| crystal | system | theory | remark | result |
|---|---|---|---|---|
| Ir(111)-(2×2)-O (θ = 1/4, fcc sites) | surface Ir atom (bonded to 9 Ir, and to S of the adsorbate; 1.1 Å below the adsorbate-free surface's top heavy atom) beside intact adsorbed BuSH, at a coverage of 0.98/nm² | PBEsol ΔSCF on r2SCAN+rVV10 geometries | its lab check passed, but had no case like this | Ir 4f7/2 core-level binding energy (CLBE, Fermi-level reference, aligned to one measured peak) 60.50 eV; iridium 4f7/2 core-electron binding energy shift (ΔCEBE) from the same level in the substrate -0.31 eV |
| HfSe₂ (top)/GaSe (bottom) bilayer with antiparallel alignment and AbbA CbA stacking | bottom-up stacking notation, uppercase anions, strained into a commensurate 1×1 cell | optB86b-vdW | not checked against measurements; sensitive to the choice of valence shells | relative energy ΔE referenced to AbbA BaC stacking -17.50 meV per unit cell; vdW gap d_vdW (atomic plane to atomic plane) 3.086 Å |
| amorphous phase of In-Ga-Zn-O with 4:2:3 cation stoichiometry | In atom (bonded to 6 O at 2.03 to 2.53 Å), quenched structure 4, no defects | HSE06 on r2SCAN geometries | such values missed their lab check, which had only other elements; a learned potential made the glass | C_Q(¹¹⁵In) -324 MHz |
| bare Si(001) slab with the (2×1) reconstruction | band of the antisymmetric deformation of CH3 bonded to Si (2 modes per cell) at the reacting site after the step SiH3CH3(g) → SiH2CH3* + H* (at neighbouring atoms of two dimers in one row (bare Si and bare Ge)), lateral cell size 2.4 nm² | r2SCAN+rVV10 | the product may have lower forms | intensity-weighted ⟨ν̃_harm⟩ 1436 cm⁻¹; harmonic wavenumber after deuteration (H → D) 1036 cm⁻¹ |